Computed values

When eta-Hf3N2(01-18) is calculated with DFT (r2SCAN), the surface energy is 2.22 J/m2.
When the (110) surface of GdGaSn2 (P4/mmm) is calculated with DFT (r2SCAN), the surface energy is 0.74 J/m2.
When a (211)-oriented surface of Nd3Cu3Bi4 intermetallic (I-43d) is calculated with DFT (r2SCAN) (remark: may be polar), the surface energy is 0.94 J/m2.
We ran DFT (r2SCAN) on a (310)-oriented surface of Ti2NbZn intermetallic (F-43m) and found that its surface energy is 1.89 J/m2.
We ran DFT (r2SCAN) on Heusler Co2FeGe(331) (Fm-3m) and found that its surface energy is 2.23 J/m2.
We ran r2SCAN+rVV10 on As16S17(111) (P2) and found that its surface energy is 0.14 J/m2.
When the (100) surface of HCl (Cmc21) is calculated with r2SCAN+rVV10, the surface energy is 0.09 J/m2.
We ran DFT (r2SCAN) on a (113)-oriented surface of calcium rhodium phosphide (CaRh5P3) (Cmcm) and found that its surface energy is 1.39 J/m2.
We ran r2SCAN+rVV10 on the (102) surface of ScSbTe3 (Pnma) (remark: may be polar) and found that its surface energy is 0.31 J/m2.
We ran DFT (r2SCAN) on hexagonal HfRuP(11-21) and found that its surface energy is 1.75 J/m2.
When the (311) surface of Sc2OsAu (Fm-3m) is calculated with DFT (r2SCAN), the surface energy is 1.82 J/m2.
We ran DFT (r2SCAN) on a (11-20)-oriented surface of lanthanum aluminum hydride (LaAlH6) (R-3m) and found that its surface energy is 0.52 J/m2.